First-principles data

Crystal	Symmetry	System	Method	Result
Co3Cu	P-6m2	-	LDA	⟨vF⟩ 2.733 10⁵ m/s; spin polarization near the Fermi level -60.57 %; largest local magnetic moment (spin contribution) 1.555 Bohr magnetons
Al2Pd5U	I4/mmm	+0.75% (110) biaxial strain	PBEsol+SOC	electronic DOS in a window of about ±0.2 eV centered on the Fermi energy 1.059 states/eV per atom; largest local magnetic moment (spin contribution) 1.627 Bohr magnetons; magnitude of the largest atomic orbital magnetic moment 2.907 Bohr magnetons
Ga3AlSbAs3	P3m1	-	HSE12s	calculated band-gap energy 0.35 eV
GaFeBa2O5	Ima2	-	PBE+U	largest local magnetic moment (spin contribution) 4.220 Bohr magnetons